rock-salt MgO, B–B defect pair (B_Mg–B_Mg), charge +2, Ci symmetry, local vibrational mode: the 4th highest of 8, shared by the defect's B and B / r2SCAN meta-GGA / vibration angle from a ⟨110⟩ direction for one of the two defect B atoms: 15 degrees